VTaNbC3 (space group I4mm), (110) surface, 6.5 Å film; vdW-DF2 (remark: doubtful: it includes the strain energy of another functional's geometry); E$_{surf}$ 1.13 J m-2
ordered Mg$_{0.25}$Zn$_{0.75}$S (010) (space group Cm), 9.6 Å slab; SG4; conduction band minimum below the vacuum level 3.34 eV
C$_2$CrSc$_2$ (space group C2/m); DFT (PBEsol); mean atomic volume 13.0 Å3/atom
Y3Sb2Te (space group P-3m1), (10-10) surface, 11.2 Å film; r²SCAN+D3(BJ)-ATM; E$_{surf}$ 1.58 J m-2
CoCu$_2$Pt$_3$ (space group Pmm2); DFT (PBEsol); magnetic moment 0.39 μB per atom
ordered Cd$_{0.25}$Zn$_{0.5}$Hg$_{0.25}$S$_{0.25}$Te$_{0.75}$ (space group Amm2); DFT (PBEsol); avg. distance from Zn to its 4 NNs 2.574 angstrom
BiGa$_2$Sb (space group P-4m2), neutral Ga-on-Sb antisite defect, 32-site supercell; HSE06 hybrid DFT; calculated energy gap between occupied and unoccupied states 0.000 eV
Co2Ge (space group Pnma), (100) surface, 9.9 Å film; HSE06 hybrid DFT; average DOS within approximately ±0.2 eV of the Fermi level 0.161 states/eV per atom; near-E$_F$ spin polarization 34.19 %; maximum atom-resolved spin moment 2.025 μB